Calculated properties

| crystal | space group | case | theory | remark | result |
|---|---|---|---|---|---|
| TaPt(001) surface | Pmma | 14.9 Å film | MVS | - | density of states within about 0.2 eV of the Fermi level 0.769 states/eV per atom |
| EuPdP | P63/mmc | (11-20) surface, 8.2 Å film | hybrid DFT (HSE06) | doubtful: the cells may be in different spin or electronic states, so their differences needn't come from the stated change | density of states within about 0.2 eV of the Fermi level 0.550 states/eV per atom; spin polarisation near the Fermi level 35.61 % |
| ScZr5N6(010) surface | C2/m | 9.6 Å film | HISS | - | density of states within about 0.2 eV of the Fermi level 0.298 states/eV per atom |
| ZrTiCu(100) surface | P4/nmm | 6.1 Å film | HISS | - | density of states within about 0.2 eV of the Fermi level 0.786 states/eV per atom |
| CoAg3Zn4 | P4/mmm | - | hybrid DFT (HSE06) | - | density of states within about 0.2 eV of the Fermi level 0.222 states/eV per atom |
| Ni3Al | P63/mmc | (0001) surface, 8.1 Å film | DFT (LDA) | - | density of states within about 0.2 eV of the Fermi level 1.229 states/eV per atom; spin polarisation near the Fermi level -37.96 %; largest spin moment on one atom 0.230 μB |
| BaGa(11-20) surface | P6_3/mmc | 16.8 Å film | DFT (PBEsol) | doubtful | density of states within about 0.2 eV of the Fermi level 1.043 states/eV per atom |
| CaAgCuSi2 | I-4m2 | (100) surface, 8.2 Å film | DFT (r2SCAN) | - | density of states within about 0.2 eV of the Fermi level 0.319 states/eV per atom |
| WNi2(110) surface | Immm | 6.4 Å film | DFT (PBEsol) | - | density of states within about 0.2 eV of the Fermi level 0.758 states/eV per atom |
| La2NiAu2(010) surface | C2/m | 8.0 Å film | DFT (PBEsol) | - | density of states within about 0.2 eV of the Fermi level 0.708 states/eV per atom |
| Mg2InN(11-20) surface | R-3m | 9.6 Å film | DFT (PBEsol) | - | density of states within about 0.2 eV of the Fermi level 0.303 states/eV per atom |
| divanadium trioxide(100) surface | C2/m | 19.9 Å film | hybrid DFT (HSE06) | - | density of states within about 0.2 eV of the Fermi level 0.275 states/eV per atom |
| Ti2HfMoC4 | C2/m | - | OFR2 | - | density of states within about 0.2 eV of the Fermi level 0.334 states/eV per atom |
| Sc3Ru2Pt | P4/mmm | - | DFT (r2SCAN) | - | density of states within about 0.2 eV of the Fermi level 0.416 states/eV per atom |
| Mg2YNi(001) surface | Cmcm | 12.3 Å film | DFT (LDA) | - | density of states within about 0.2 eV of the Fermi level 0.572 states/eV per atom |
| Ba2Au5Ga | I4mm | - | hybrid DFT (HSE06) | - | density of states within about 0.2 eV of the Fermi level 0.358 states/eV per atom |